Computed values

## B2 Ca2 Co1 Fe1 (P-4m2)
r2SCAN+rVV10 results
volume: 17.4 Å³ per atom